Calculated properties

compound, symmetry, method, result
VNiGa, P-62m, r2SCAN meta-GGA, number of 3d electrons per vanadium atom in filled states 3.9; V 3d-band center vs. EF (occupied states) -1.95 eV; number of 3d electrons per nickel atom in filled states 8.8; Ni 3d-band center vs. EF (occupied states) -2.42 eV; number of 4s electrons per gallium atom in filled states 1.2; Ga 4s-band center vs. EF (occupied states) -7.57 eV
SnV3S6, P6322, r2SCAN meta-GGA, avg. Bader vol. (Sn) 24.3 Å3; avg. Bader vol. (V) 9.2 Å3; avg. Bader vol. (S) 23.6 Å3